Calculations on Mg10MnBi6Te2 (P3m1) with r2SCAN+rVV10 yield an energy of formation of -0.39 eV per atom.

Calculations on BiAsS3 (P2_1/m) with r2SCAN+rVV10 yield an energy of formation of -0.26 eV per atom.

With DFT-r2SCAN, we obtain for the magnesium manganese silicide Mg2Mn3Si (C2) a net moment of 0.00 μB per atom.

With r2SCAN+U, we obtain for Mn2FeRuO6 (Ibca) a density of 5.56 g/cm³, an energy above competing phases of 50 meV/atom and a states at Fermi level of 0.20 per eV per atom.